Calculated properties

single oxygen vacancy with 2 extra F near the amorphous SiO<sub>2</sub>/amorphous InGaZnO<sub>4</sub> heterointerface (model 2), a-SiO<sub>2</sub> side of interface 2, d = 5.7 Å by r2SCAN meta-GGA (remark: one site in one model; a lower state of another sort isn't counted; not checked against measurements) -> binding energy against dissociation into 2 free F atoms (positive = bound), at E<sub>F</sub> = E<sub>V</sub> of amorphous InGaZnO<sub>4</sub> 8.75 eV, binding energy against dissociation into 2 free F atoms (positive = bound), at E<sub>F</sub> = E<sub>V</sub> + E<sub>g</sub>/2 of amorphous InGaZnO<sub>4</sub> 10.26 eV, E<sub>bind</sub>(2 F) referenced to free atoms, positive for binding, at E<sub>F</sub> = E<sub>C</sub> of a-InGaZnO<sub>4</sub> 11.77 eV